Calculated properties

1. thermal ALD of Ni2Si on Ni-terminated δ-Ni2Si(100) (axes b < a < c) from Ni(iPr-amd)2, then SiH3Cl, doses: 10 Pa for 2 s then 100 Pa for 10 s, with 5 s purges, iPr-amd: N,N'-diisopropylacetamidinate: a mean-field microkinetic model on r2SCAN+rVV10//rev-vdW-DF2 (worse than guessing on published processes) (remark: this model missed its lab check; growth from the precursor alone may be false; the model has no sink for the precursor's carbon, so any that stays limits growth; saturation is unsure, as dense layers rebuild the surface; no growth of Ni2Si, with solid SiC favoured; that may be false, as this functional puts deposition too far uphill) net Ni GPC at 100 °C 0.00 atoms/nm², net Si GPC at 100 °C 0.00 atoms/nm²
2. thermal ALD of NiSi2 on Si-terminated NiSi2(111) using Ni(iPr-dad)2 followed by SiH3CH3, doses: 10 Pa for 2 s then 100 Pa for 10 s, with 5 s purges, iPr-dad: 1,4-diisopropyl-1,4-diazabutadiene: a mean-field microkinetic model on optB88-vdW//rev-vdW-DF2 (worse than guessing on published processes) (remark: this model missed its lab check; growth from the precursor alone may be false; the model has no sink for the precursor's carbon, so any that stays limits growth; saturation is unsure, as dense layers rebuild the surface; no growth of NiSi2, with solid SiC favoured; that may be false, as this functional puts deposition too far uphill) net Ni GPC at 100 °C 0.00 atoms/nm², net Si GPC at 100 °C 0.00 atoms/nm²